{"formula": "cubic perovskite BaMoO3", "sg": "Pm-3m", "xc": "WC", "remark": "without LO-TO splitting", "top zone-centre optical mode [1/cm]": 540}
{"formula": "Al4N3P", "sg": "Cm", "xc": "GGA-PBEsol", "mean atomic volume [A^3/atom]": 13}
{"formula": "Pt2Mg3In", "sg": "Pn-3m", "xc": "HSE", "B0 [GPa]": 81}
{"formula": "hcp Sr", "sg": "P6_3/mmc", "xc": "r²SCAN", "remark": "without LO-TO splitting", "top zone-centre optical mode [1/cm]": 94}